Simulation summary

compound & space group & system & method & length of the most stretched W–W bond at 12.5% tensile strain [Å] & length of the most stretched W–W bond at 15% tensile strain [Å] \\
\hline
tungsten & Im-3m & ordered alloy with La substituting for 1 of 16 W atoms, uncharged W₁₅La ordered cell, symmetry Pm-3m, pulled along [100] under uniaxial stress & r2SCAN & 3.797 & 3.943 \\